We ran rev-vdW-DF2 on the RhCl(CO)₂/RhAl(110) adsorption system (Al/Rh-terminated, 3.0 CH₃CH(CH₂)CH₃/nm² preadsorbed) (1.01 nm² of surface per periodic cell) and found that its shortest adsorbate-to-substrate Rh–Al bond distance is 2.41 angstrom, its minimum Rh(ads)-Rh(surf) bond distance is 2.76 angstrom, its shortest adsorbate-to-substrate C–Rh bond distance is 1.96 angstrom, its shortest adsorbate-to-substrate Cl–Al bond distance is 2.44 angstrom, its shortest adsorbate-to-substrate Cl–Rh bond distance is 2.69 angstrom and its longest Rh-C bond length in the adsorbate is 2.01 angstrom.